ωB97M-V//ωB97X-D3(BJ) run on the gas-phase ion-pair formation e⁻ + HNEtMe → CH2NHMe⁺ + CH3⁻ + e⁻, parent molecule: ethylmethylamine (remark: not checked against measurements) finished: thermodynamic threshold energy at 0 K = 9.20 eV
PBE0-D3(BJ)//ωB97X-D3(BJ) run on gas-phase dissociative ionization e⁻ + WMe → W + CH3⁺ + 2 e⁻ (remark: not checked against measurements; a ground state's spin is unsure) finished: thermodynamic threshold energy at 0 K = 12.64 eV
B2GP-PLYP-D3(BJ)//ωB97X-D3(BJ) run on gas-phase dissociative electron attachment e⁻ + AlEtCl2 → AlCl2⁻ + C2H5 (remark: not checked against measurements) finished: thermodynamic threshold energy at 0 K = 1.03 eV
ωB97M-V//ωB97X-D3(BJ) run on the gas-phase dissociative electron attachment e⁻ + SiH3(NMe2) → SiH2(NMe2)⁻ + H (remark: not checked against measurements) finished: thermodynamic threshold energy at 0 K = 2.62 eV
CCSD(T)//ωB97X-D3(BJ) run on gas-phase dissociative electron attachment e⁻ + ScCl2(NHMe) → ScCl(NHMe)⁻ + Cl (remark: not checked against measurements) finished: thermodynamic threshold energy at 0 K = 4.25 eV
PBE0-D3(BJ)//ωB97X-D3(BJ) run on gas-phase EI fragmentation pathway NiO(OH) + e⁻ → [NiO]⁺ + OH + 2e⁻ (remark: not checked against measurements) finished: thermodynamic threshold energy at 0 K = 12.58 eV
r²SCAN-D4//ωB97X-D3(BJ) run on gas-phase ion-pair formation e⁻ + CH2Ph → C7H6⁺ (SMILES [CH]c1ccccc1) + H⁻ + e⁻, parent molecule: benzyl radical (remark: not checked against measurements) finished: thermodynamic threshold energy at 0 K = 11.38 eV
ωB97M-V//ωB97X-D3(BJ) run on gas-phase dissociative electron attachment e⁻ + YCp2 → YCp + Cp⁻ (remark: not checked against measurements; a ground state's spin is unsure) finished: thermodynamic threshold energy at 0 K = 2.32 eV
PBE0-D3(BJ)//ωB97X-D3(BJ) run on gas-phase dissociative ionization e⁻ + SiPh(OMe) → Si(OMe) + Ph⁺ + 2 e⁻ (remark: not checked against measurements) finished: thermodynamic threshold energy at 0 K = 11.82 eV
r²SCAN-D4//ωB97X-D3(BJ) run on gas-phase dissociative electron attachment e⁻ + tBuSH → CH3C(CH2)(CH3)SH⁻ (as loosely held pieces) + H, parent molecule: tert-butanethiol (remark: not checked against measurements) finished: thermodynamic threshold energy at 0 K = 1.96 eV
PBE0-D3(BJ)//ωB97X-D3(BJ) run on the gas-phase dissociative ionization e⁻ + SiH2(SMe) → SiH2⁺ + SMe + 2 e⁻ (remark: not checked against measurements) finished: thermodynamic threshold energy at 0 K = 11.85 eV
CCSD(T)//ωB97X-D3(BJ) run on the gas-phase dissociative ionization e⁻ + SbH2(NHMe) → SbH2 + NHMe⁺ (rearranged) + 2 e⁻ (remark: not checked against measurements) finished: thermodynamic threshold energy at 0 K = 8.28 eV
B2GP-PLYP-D3(BJ)//ωB97X-D3(BJ) run on dissociative attachment process e + HCN → H⁻ + CN in the gas phase, parent molecule: hydrogen cyanide (remark: not checked against measurements) finished: thermodynamic threshold energy at 0 K = 5.00 eV
ωB97M-V//ωB97X-D3(BJ) run on gas-phase ion-pair formation e⁻ + IrCp(chd) → IrCp⁻ + chd⁺ + e⁻, chd: 1,3-cyclohexadiene (remark: not checked against measurements) finished: thermodynamic threshold energy at 0 K = 11.60 eV
CCSD(T)//ωB97X-D3(BJ) run on gas-phase electron–RuOF4 collision process yielding the RuF4⁺ fragment ion, a neutral O atom and 2 free electrons (remark: not checked against measurements; some of this molecule's thresholds have a large triples correction; a ground state's spin is unsure) finished: thermodynamic threshold energy at 0 K = 15.30 eV
r²SCAN-D4//ωB97X-D3(BJ) run on dissociative electron attachment to gas-phase SiHF3 yielding SiF3⁻ + H (remark: not checked against measurements) finished: thermodynamic threshold energy at 0 K = 1.88 eV
CCSD(T)//ωB97X-D3(BJ) run on the gas-phase dissociative ionization e⁻ + MoMeF4 → MoF4⁺ + CH3 + 2 e⁻ (remark: not checked against measurements) finished: thermodynamic threshold energy at 0 K = 11.42 eV
PBE0-D3(BJ)//ωB97X-D3(BJ) run on gas-phase dissociative ionization e⁻ + ZnEt(NiPr2) → Zn(NiPr2) + C2H5⁺ + 2 e⁻ (remark: not checked against measurements) finished: thermodynamic threshold energy at 0 K = 11.07 eV
B2GP-PLYP-D3(BJ)//ωB97X-D3(BJ) run on the gas-phase dissociative ionization e⁻ + Ge(CH2Ph)Cl3 → GeCl3⁺ + CH2Ph + 2 e⁻ (remark: not checked against measurements; spin-contaminated) finished: thermodynamic threshold energy at 0 K = 11.52 eV
ωB97M-V//ωB97X-D3(BJ) run on gas-phase dissociative ionization e⁻ + Fe(CO)3(NMe3) → Fe(CO)2(NMe3)⁺ + CO + 2 e⁻ (remark: not checked against measurements; far from the other functionals; a ground state's spin is unsure) finished: thermodynamic threshold energy at 0 K = 6.88 eV
PBE0-D3(BJ)//ωB97X-D3(BJ) run on polar dissociation of an isolated TaF2(OH) molecule to TaF(OH)⁺ and F⁻ by electron impact (remark: not checked against measurements) finished: thermodynamic threshold energy at 0 K = 10.52 eV
ωB97M-V//ωB97X-D3(BJ) run on dissociative attachment process e + RuH2Cl2 → Cl⁻ + RuH2Cl in the gas phase (remark: not checked against measurements; a species has a lower, rearranged form) finished: thermodynamic threshold energy at 0 K = 0.03 eV
PBE0-D3(BJ)//ωB97X-D3(BJ) run on gas-phase dissociative ionization e⁻ + GeCl(OEt) → Ge(OEt) + Cl⁺ + 2 e⁻ (remark: not checked against measurements) finished: thermodynamic threshold energy at 0 K = 17.27 eV
B2GP-PLYP-D3(BJ)//ωB97X-D3(BJ) run on gas-phase ion-pair formation e⁻ + Nb(NtBu)(OH)2 → Nb(NtBu)(OH)⁺ + OH⁻ + e⁻ (remark: not checked against measurements) finished: thermodynamic threshold energy at 0 K = 9.80 eV